DFT results

At the rev-vdW-DF2 level, the reaction Ru(acac)* + O* → Ru(CH3C(O)CHC(CH2)O)* + OH* on Ru(0001) (acac: acetylacetonate) (remark: this method puts whole depositions too far uphill) shows a reaction energy (each species adsorbed separately) of 0.01 eV.
According to rev-vdW-DF2, the reaction Al(N(CH3)2)(acac)* → Al(acac)* + N(CH3)2* on Al/Ni-terminated NiAl(110) (acac: acetylacetonate) (remark: this method puts whole depositions too far uphill) has a reaction energy (each species adsorbed separately) of 1.02 eV.
At the HSE06-D3(BJ)//r2SCAN+rVV10 level, the etch step (*N)3SiF + F2(g) → (*N)2SiF2 + *NF (F2 breaking the Si-N back bond) on amorphous Si₃N₄ surface with 4.3 F/nm² and 4.3 NH/nm² (reacting Si: initial d(Si-F) = 1.58 Å, d(Si-N) = 1.73, 1.77, 1.80 Å, 1.80 Å bond broken, 1.16 nm² supercell) (remark: not checked against measurements; its edge-sharing tetrahedra may be unusually reactive; one patch of a glass that a learned potential made; one site of one small amorphous model; the surface is metastable, as it has a lower form) shows a reaction energy (from the separated reactants to the product) of -3.89 eV.
At the RPBE//rev-vdW-DF2 level, the reaction cyclo[CH(SiH)CHCHCHCH]* → (Cp)* + SiH* on Si-terminated PtSi(011) (axes b < a < c) (remark: not checked against measurements) shows a reaction energy (each species adsorbed separately) of 0.32 eV.
According to optB88-vdW//rev-vdW-DF2, the reaction MoBr* → Mo* + Br* on Mo/N-terminated β-Mo2N(001) (remark: this method puts whole depositions too far uphill) has a reaction energy (each species adsorbed separately) of 0.20 eV.
At the r2SCAN+rVV10//rev-vdW-DF2 level, the elementary step SiCl₂I₂* + * → SiClI₂* + Cl* on NbSi₂(10-12) with Si termination (remark: not checked against measurements) shows a reaction energy (each species adsorbed separately) of -1.40 eV.
At the r2SCAN+rVV10//rev-vdW-DF2 level, the reaction CH2C(O)CHC(CH)O* → CH2C(O)CHC(C)O* + H* on Rh(211) (remark: not checked against measurements; the slab's lower magnetic state isn't used) shows a reaction energy (each species adsorbed separately) of -0.29 eV.
At the r2SCAN+rVV10//rev-vdW-DF2 level, the reaction CH3CH2CH* → CH3CH2C* + H* on Ir(111) (remark: not checked against measurements) shows a reaction energy (each species adsorbed separately) of -1.01 eV.
At the rev-vdW-DF2//r2SCAN+rVV10 level, the reaction Hf(NMe2)4 → C8H23HfN4* + H* (by C-H scission; Hf(NMe2)4 = tetrakis(dimethylamido)hafnium) at a full inhibitor layer of aniline (bound by aniline → C6H6N* + H*; 4.5 per nm²) on clean C54-TiSi₂(001) surface (surface cell area 1.57 nm²) (remark: not checked against measurements; the inhibitors move aside, over an unknown barrier; the slab has a lower form) shows a reaction energy (from the separated reactants to the adsorbed products) of 1.29 eV.
According to r2SCAN+rVV10, the reaction [C2H5O]* + Hf(NMe2)4 → NMe2* + [C2H5O]Hf(NMe2)3 (Hf(NMe2)4 = tetrakis(dimethylamido)hafnium) at a full inhibitor layer of ethanol (bound by EtOH + OH* → C2H5O* + H2O; 5.6 per nm²) on model native oxide of Cu: Cu₂O(100), bridging OH coverage 5.6 per nm² (surface cell area 1.43 nm²) (remark: not checked against measurements) has a reaction energy (from the separated reactants to the separated products) of 0.40 eV.
According to RPBE//r2SCAN+rVV10, the ligand transfer O* + MoF6 → O-MoF5* + F*, which hands F to a top Ga atom (originally bonded to 3 O) on clean β-Ga₂O₃(010) surface (1.37 nm² supercell) (remark: not checked against measurements; the surface is metastable, as it has a lower form) has a reaction energy (from the separated reactants to the product) of -0.72 eV.
According to rev-vdW-DF2//r2SCAN+rVV10, the reaction O-H* + Hf(MeCp)2Me(OMe) → O-Hf(MeCp)2(OMe)* + CH4 (Hf(MeCp)2Me(OMe) = methoxo(methyl)bis(methylcyclopentadienyl)hafnium) at a full inhibitor layer of butylphosphonic acid (bound by BuPO3H2 + OH* → PC4H10O3* + H2O; 3.3 per nm²) on amorphous HfO₂ surface bearing 6.7 OH groups per nm² (surface cell area 1.19 nm²) (remark: not checked against measurements; a spectator ligand has slipped on or left its metal; one patch of a glass that a learned potential made; the separated products may be too high) has a reaction energy (from the separated reactants to the separated products) of 0.09 eV.
According to r2SCAN+rVV10//rev-vdW-DF2, Al(CH₃)Cl* dissociation into AlCl* and CH₃* on Cu(111) (remark: this method puts whole depositions too far uphill) has a reaction energy (each species adsorbed separately) of 0.38 eV.
According to optB88-vdW//r2SCAN+rVV10, the reaction Mo(NtBu)2(NMe2)2 → Mo(NtBu)2(NMe2)* + NMe2* (Mo(NtBu)2(NMe2)2 = bis(tert-butylimido)bis(dimethylamido)molybdenum) at a full inhibitor layer of butanal (bound by butanal → C4H7O* + ½ H2; 5.6 per nm²), less one molecule per cell, on clean TiN(100) surface (surface cell area 1.78 nm²) (remark: not checked against measurements; a product has no bond to the surface, and might desorb) has a reaction energy (from the separated reactants to the adsorbed products) of 0.11 eV.
At the r2SCAN+rVV10 level, the reaction Mo(CO)6 → Mo(CO)5* + CO* at a full inhibitor layer of acetylacetone (enol) (bound by Hacac → C5H7O2* + ½ H2; 2.7 per nm²) on W(110) (clean surface) (surface cell area 1.48 nm²) (remark: not checked against measurements; other bonds change too; the inhibitors move aside, over an unknown barrier) shows a reaction energy (from the separated reactants to the adsorbed products) of -0.03 eV.
At the r2SCAN+rVV10//rev-vdW-DF2 level, the reaction Ti(CH3)Cl3* + AlCl2* → Ti(CH3)Cl2* + AlCl3* on Al-terminated γ-TiAl(110) (remark: this method puts whole depositions too far uphill; the energy of spin polarization is rev-vdW-DF2's; the slab's lower magnetic state isn't used) shows a reaction energy (each species adsorbed separately) of 0.36 eV.